Simulation summary

According to RPBE//r²SCAN+rVV10, the etch step (*O)3Si(CH3) + HF(g) + NH3(g) → (*O)3SiF + CH4(g) + NH3(g) (HF replacing CH3, with NH3 as the proton's relay) on amorphous SiO2 with 4.1 Si-CH3 per nm² (at the Si that starts bonded to O at 1.61, O at 1.64, O at 1.66 and C at 1.84 Å, whose 1.84 Å bond breaks, 1.45 nm² cell) (remark: not checked against measurements; one patch of a glass that a learned potential made; one site of one small amorphous model) has a pre-reaction coadsorption energy of the two molecules (negative values indicate binding) of -0.61 eV.